{"formula": "Cs2NaP7", "sg": "P21/c", "xc": "r2SCAN+rVV10", "mean Bader basin volume (Cs) [Å³]": 39.4, "mean Bader basin volume (Na) [Å³]": 10.4, "mean Bader basin volume (P) [Å³]": 28.6}
{"formula": "Cs3H2I3", "sg": "P-1", "xc": "r2SCAN+rVV10", "electron density of states mass [m_e]": 0.46, "effective density of conduction states at 300 K [per cm³]": 7.9e+18, "distance to the next conduction band [eV]": 0.29, "hole mass [m_e]": 2.5, "hole density of states mass [m_e]": 6.4, "effective density of valence states at 300 K [per cm³]": 4.1e+20}